First-principles data

Calculations on Bi2CuFeO6 [R3, rhombohedral] with r²SCAN+U yield a maximum magnetic moment on an individual atom of 3.78 μ_B, a net magnetization of 0.29 T and a lowest energy among non-FM spin configurations, referenced to FM of 100 meV per magnetic atom.

Calculations on K4Na6Ba2O7 [P-3m1] with the learned potential PET-MAD, at its own relaxed structure and not DFT's yield a MLIP-optimized volume of 17.95 Å^3/atom, an E_form (relaxed and evaluated with an ML potential) of -1.583 eV per atom and an energy above the hull after geometry optimization with a machine-learning force field alone of 24 meV/atom.